First-principles data

When a defect pair of the C interstitial and Ga on a lattice site in Si (charge 0, spin 1/2, about C2v symmetry, nucleus: Si with 4 Si at 2.36 to 2.37 Å, 4.95 Å from the atom with the most spin, mean of 4 alike) is calculated with r2SCAN on HSE06 geometries (remark: the isotropic part lacks core polarization), the A_iso(²⁹Si) is -5.93 MHz and the A_dip(²⁹Si) (A∥ = A_iso + 2A_dip) is -0.24 MHz.
When a substitutional Mg impurity at the Si site in 4H-SiC [P6_3mc, hexagonal] (4H polytype, charge 0, spin 1, on the quasi-cubic site of Si, about Cs symmetry, nucleus: Si with 4 C at 1.85 to 1.89 Å, 1.85 Å from the atom with the most spin, mean of 2 alike) is calculated with DD-PBE0 on HSE06 geometries (remark: the isotropic part lacks core polarization), the A_iso(²⁹Si) is 12.4 MHz and the A_dip(²⁹Si) (A∥ = A_iso + 2A_dip) is -0.41 MHz.
When a defect pair of the H interstitial and the H interstitial in beta-Si3N4 (charge -1, spin 1/2, about Cs symmetry, nucleus: Si with 4 N at 1.70 to 1.74 Å, 3.13 Å from the atom with the most spin) is calculated with DD-PBE0 on HSE06 geometries (remark: this charge is never the stable one; the isotropic part lacks core polarization), the A_iso(²⁹Si) is -114 MHz and the A_dip(²⁹Si) (A∥ = A_iso + 2A_dip) is -6.46 MHz.